Rb2Hf2O5 (C2/m) / DFT-r2SCAN / heat of formation: -3.02 eV atom⁻¹
Ca3SbAs (R-3) / DFT-r2SCAN / calculated Kane energy parameter of the lowest vertical band-to-band transition: 2.65 eV / calculated blueshift of the optical absorption onset from the electronic band gap: 0.16 eV
Ag2Sn (Pnma) / DFT-r2SCAN / heat of formation: 0.09 eV atom⁻¹
Na2LiRhSn4 (P4/mmm) / r2SCAN+rVV10 / hyperbolic bandwidth: 0.00 eV / CIE 1976 a,b chroma: 5 / CIE L*: 79 / CIE a*: 2 / colour coordinate b*: 4 / minimum ħω_p over polarizations: 3.52 eV
Cs4K2(O2)3 (Immm) / DD-RSH-CAM with spin-orbit coupling / calculated DD-RSH-CAM direct–fundamental gap difference E_g,dir − E_g: 0.06 eV
BaCo2Al9 (P6/mmm) / phonons alone in r2SCAN, at 300 K / electron mean free path λ (300 K): 24.7 nm
BaMg2NiH8 (R-3m) / r2SCAN+rVV10 / largest atomic magnetic moment: 0.91 Bohr magnetons / volume magnetization μ_0M: 0.00 T / E(lowest non-FM order) − E(FM): -118.2 meV per magnetic atom
Ti2TaC3 (Immm) / DFT-r2SCAN / heat of formation: -0.95 eV atom⁻¹
CsRbBr6 (R-3m) / DFT-r2SCAN / heat of formation: -1.06 eV atom⁻¹
zinc phosphorus trisulfide (Zn2P2S6) (C2/m) / r2SCAN+D4 / CBM effective mass: 0.35 m_e
Li2PtGa (F-43m) / PBEsol with the coupling to phonons / Sommerfeld constant γ: 4.56 mJ/(mol K²)
ThAs (Fm-3m) / DFT-r2SCAN / electrical resistivity due to phonon scattering at room temperature along the least resistive direction: 17.45 μΩ·cm / ratio of the resistivity along the least conductive direction to that along the most conductive: 1.00 / phonon-limited resistivity at 77 K from the Ziman formula (r2SCAN): 3.33 μΩ·cm / phonon-limited (1/ρ)(dρ/dT) at room temperature from r2SCAN: 0.35 % per K / electron transport lifetime τ_tr at room temperature (Drude model, r2SCAN): 9.7 fs / plasma energy ħω_p (r2SCAN): 5.37 eV
Cs2SBr4 (P4/mmm) / r2SCAN+rVV10 / mass per unit volume: 3.61 g cm⁻³ / energy above the convex hull of competing phases: 84 meV per atom / cohesive energy of the solid: 2.65 eV atom⁻¹
ZnZrS2Cl2 (P-3m1) / r2SCAN+D4 / atomic volume: 22.4 Å3/atom
TlBaSe2 (I-42m) / r2SCAN+rVV10 / atomic volume: 29.9 Å3/atom
Rb2KSc(BO3)2 (P-3m1) / DFT-HSE06 / atomic volume: 14.2 Å3/atom